Ca4Ni4MnO3(PO4)(P2O7)3 (P1, No. 1)
functional: r²SCAN+U
formation energy per atom: -2.49 eV atom⁻¹

IrSe2 (Pa-3), (110) surface
functional: r2SCAN
vacuum work function: 5.08 eV

Sr2Hf3Zn7 (R-3m, No. 166)
functional: r²SCAN+rVV10
V/N: 22.3 Å³/atom

Ta4RePt2 (P4/nmm, No. 129)
functional: r2SCAN
magnetic moment: 0.00 μ_B/atom

half-Heusler NbCoSb(110) slab
functional: r2SCAN
vacuum work function: 4.30 eV

Zr3GeO8(012) slab (Fmm2, No. 42)
functional: r2SCAN
surface energy σ: 1.23 J m⁻²

Ga2TiO5 (Pnma, No. 62)
functional: r2SCAN
formation energy per atom: -2.44 eV atom⁻¹

NiCuSb2 (P-3m1)
functional: r2SCAN
formation energy per atom: -0.13 eV atom⁻¹